formula & space group & case & theory & remark & result \\
\hline
(001) face of silicon (2×1 structure, rest of the surface covered with H) & - & band of the rock of GeH3 bonded to Si (mixed with the rock of GeH3 bonded to Ge; motion of the slab's own bonds; 2 modes per cell) at the reacting site after the step Ge2H6(g) → GeH3* + GeH3* (at neighbouring atoms of two dimers in one row (bare Si and bare Ge)), 2.4 nm² supercell & r2SCAN+rVV10 & the product may have lower forms & intensity-weighted band centre (harmonic) 469 1/cm \\
α-quartz SiO2 & P3221 & B on Si's site next to interstitial Na, charge 0, C1 symmetry, local vibrational mode: the highest of 3, mostly of atoms other than the defect's B, in a phonon gap & r²SCAN & its lab check passed, but had no case like this & harmonic wavenumber 988 1/cm \\